Computed values

Within HISS, CdSnS2 (11-20) in P6_3mc (thickness t = 9.9 Å) (remark: doubtful: it includes the strain energy of another functional's geometry) is found to have a specific surface energy of 0.14 J m-2.

CaAl2Se4 (100) in I422 (thickness t = 7.4 Å) was studied in HSE06, where its specific surface energy equals 0.11 J m-2.

The (001) surface of InTaO4 in C2/m (6.6 Å film) was studied in N12 (remark: doubtful: it includes the strain energy of another functional's geometry), where its specific surface energy equals 1.09 J m-2.

The (110) surface of NbRu5Si4 in P4/mmm (4.1 Å film) was studied in r²SCAN, where its specific surface energy equals 2.12 J m-2.

Within HSE12s+SOC, La2SbO2 (100) in I4/mmm (thickness t = 8.0 Å) (remark: doubtful: it includes the strain energy of another functional's geometry) is found to have a specific surface energy of 0.81 J m-2.

The (010) surface of Sc2NiAs in Amm2 (9.1 Å film) was studied in LDA (remark: doubtful: it includes the strain energy of another functional's geometry), where its specific surface energy equals 1.84 J m-2.

Within PBEsol, the (010) surface of Ag2Te3 in Immm (8.7 Å film) is found to have a specific surface energy of 0.48 J m-2.

HfRuFeGa (110) in F-43m (thickness t = 4.3 Å) was studied in PBEsol, where its specific surface energy equals 2.04 J m-2.